Within r²SCAN, CuAgPO3 [Pc] (remark: without LO-TO splitting) is found to have a top optical phonon of 1134 cm⁻¹.
Within GFN1-xTB (tight binding), ScB4As5 [I-4] (remark: without LO-TO splitting) is found to have a top optical phonon of 744 cm⁻¹.
SrAg2F8 [I422] was studied in PET-MAD-S 1.6 (machine-learned potential) (remark: without LO-TO splitting), where its top optical phonon equals 576 cm⁻¹.
Within MACE-MPA-0 (machine-learned potential), ordered CdSe0.2Te0.8 [I-4m2] (remark: without LO-TO splitting) is found to have a top optical phonon of 170 cm⁻¹.
ordered Ba0.5Sr0.5ZrO3 [Pmm2] was studied in rigid-ion Morse (force field) (remark: doubtful; without LO-TO splitting), where its top optical phonon equals 871 cm⁻¹.
RbLiCdSe2 [I-4m2] was studied in DFT-LDA (remark: without LO-TO splitting), where its top optical phonon equals 346 cm⁻¹.
C8H10N2O3 [Cc] (at 8 GPa) was studied in PET-OMat-S+D3(BJ) (machine-learned potential) (remark: without LO-TO splitting), where its top optical phonon equals 3344 cm⁻¹.
ordered Sc0.5In0.5N [Cm] was studied in MACE-MPA-0 (machine-learned potential) (remark: without LO-TO splitting), where its top optical phonon equals 544 cm⁻¹.
Cr2FeGa [F-43m] was studied in GGA-PBEsol (remark: doubtful; without LO-TO splitting), where its top optical phonon equals 295 cm⁻¹.
As2STe2 [R-3m] was studied in rev-vdW-DF2 (remark: without LO-TO splitting), where its top optical phonon equals 223 cm⁻¹.
ordered Al0.5In2.5Zr2 [P4/mmm] was studied in GGA-PBEsol (remark: without LO-TO splitting), where its top optical phonon equals 194 cm⁻¹.
Au7In2Ga2 [C2/m] was studied in GGA-PBEsol (remark: without LO-TO splitting), where its top optical phonon equals 195 cm⁻¹.
Within SevenNet-l3i5+D3(BJ) (machine-learned potential), Al2CF2 [R-3m] (remark: doubtful: it relaxed to a cell whose proportions differ from the given one's by over 8%; without LO-TO splitting) is found to have a top optical phonon of 749 cm⁻¹.
Nb4MnCrB4 [P4/m] was studied in HSE (remark: without LO-TO splitting), where its top optical phonon equals 730 cm⁻¹.
Within GGA-PBEsol, Zn3SeTe2 [C222] (remark: without LO-TO splitting) is found to have a top optical phonon of 211 cm⁻¹.
Within SevenNet-l3i5 (machine-learned potential), CrCo2CuN [P4/mmm] (remark: without LO-TO splitting) is found to have a top optical phonon of 698 cm⁻¹.